SiH3N(CH3)2(a) → N(CH3)2(a) + SiH3(a) at the Si-terminated Mo3Si(110) surface
functional: rev-vdW-DF2
remark: not checked against measurements
reaction energy relative to isolated adsorbed species, without coadsorbate interactions: 0.44 eV

CH2C(CH)CH2(ads) → CH2C(C)CH2(ads) + H(ads) on the Ru(10-15) surface
functional: r²SCAN+rVV10//rev-vdW-DF2
remark: not checked against measurements
reaction energy relative to isolated adsorbed species, without coadsorbate interactions: -0.81 eV